Computed values

| Crystal | System | Method | Cd-Se distance (bond to the leaving group) [Å] | Magnitude of the imaginary frequency [cm-1] |
|---|---|---|---|---|
| TS of water-induced Cd–Se bond cleavage in Cd(OH)(H2O)2–SeH, a CdSe cluster model, in aqueous solution | 3 further explicit waters, in pure water, hydrolysis; at this point: Cd-Se breaks | B3LYP-D4/C-PCM | 3.540 | 47 |